Ca4CuGa (space group I422) was studied in r2SCAN, where its enthalpy of formation equals -0.2 eV/atom. Sr$_2$AgGa$_2$ (space group #38) was studied in r2SCAN, where its enthalpy of formation equals -0.4 eV/atom. SrRh(PO4)2 (space group C2/m) was studied in r2SCAN, where its enthalpy of formation equals -2.3 eV/atom. Within r2SCAN+rVV10, PtRhS$_4$ (space group #12) is found to have an enthalpy of formation of -0.5 eV/atom. Within r2SCAN, Ca$_2$AuIn$_8$ (space group #123) is found to have an enthalpy of formation of -0.4 eV/atom. Within r2SCAN+rVV10, Y2Sb2O (space group C2/m) is found to have an enthalpy of formation of -2.0 eV/atom. TaNb2C2 (space group R-3m) was studied in r2SCAN, where its enthalpy of formation equals -0.7 eV/atom. K$_3$Tb$_2$SbTe$_6$ (space group #12) was studied in r2SCAN+rVV10, where its enthalpy of formation equals -1.3 eV/atom. Within r2SCAN, Rb$_6$AgF$_8$ (space group #2) is found to have an enthalpy of formation of -2.6 eV/atom. Li4Mo5O17 (space group P-1) was studied in r2SCAN, where its enthalpy of formation equals -2.2 eV/atom. Within r2SCAN+rVV10, In$_{15}$SnBi$_4$ (space group #123) is found to have an enthalpy of formation of 0.0 eV/atom. Y$_6$MgIn$_3$ (space group #11) was studied in r2SCAN, where its enthalpy of formation equals -0.4 eV/atom. Nb$_9$PdAs$_7$ (space group #174) was studied in r2SCAN, where its enthalpy of formation equals -0.7 eV/atom. Within r2SCAN+rVV10, RbScGeBr6 (space group P312) is found to have an enthalpy of formation of -1.5 eV/atom. Within r2SCAN, Pd$_8$Zn$_2$In (space group #12) is found to have an enthalpy of formation of -0.4 eV/atom. Within r2SCAN, CaCo2B2N (space group I4/mmm) is found to have an enthalpy of formation of -0.6 eV/atom. MnNi$_6$Ga$_5$ (space group #65) was studied in r2SCAN, where its enthalpy of formation equals -0.4 eV/atom. Within r2SCAN+rVV10, K$_2$NiTe$_2$ (space group #71) is found to have an enthalpy of formation of -0.8 eV/atom. Within r2SCAN, Zr$_2$CoAg (space group #123) is found to have an enthalpy of formation of -0.1 eV/atom. Within r2SCAN, Ag$_3$GaAl (space group #63) is found to have an enthalpy of formation of 0.0 eV/atom. Ti$_8$FeCu$_3$ (space group #123) was studied in r2SCAN, where its enthalpy of formation equals -0.1 eV/atom. RbAgYBr$_5$ (space group #15) was studied in r2SCAN+rVV10, where its enthalpy of formation equals -1.7 eV/atom. Within r2SCAN+rVV10, ordered Ba$_{0.5}$Sr$_{0.5}$MgBi$_2$ (space group #107) is found to have an enthalpy of formation of -0.8 eV/atom. KNa$_2$PO$_2$S$_2$ (space group #5) was studied in r2SCAN, where its enthalpy of formation equals -1.7 eV/atom. Within r2SCAN, Zr$_3$PdPt$_2$ZnAl$_2$ (space group #38) is found to have an enthalpy of formation of -1.0 eV/atom. Within r2SCAN+rVV10, CaAl$_2$(CO$_3$)$_2$(OH)$_4$·4H$_2$O (space group #2) is found to have an enthalpy of formation of -1.7 eV/atom. Within r2SCAN+rVV10, PdTe$_2$Se$_4$ (space group #65) is found to have an enthalpy of formation of 0.0 eV/atom. Within r2SCAN+rVV10, La$_8$GeSe$_3$S$_4$ (space group #166) is found to have an enthalpy of formation of -2.2 eV/atom. Within r2SCAN, LaAg$_2$PuO$_2$Te$_2$ (space group #99) is found to have an enthalpy of formation of -2.0 eV/atom. Pd$_2$RhS$_4$ (space group #74) was studied in r2SCAN, where its enthalpy of formation equals -0.4 eV/atom. PdAg$_3$Au$_4$ (space group #139) was studied in r2SCAN, where its enthalpy of formation equals -0.1 eV/atom. Within r2SCAN+rVV10, C$_{17}$H$_{14}$N$_2$O$_2$ (space group #2) is found to have an enthalpy of formation of -0.1 eV/atom.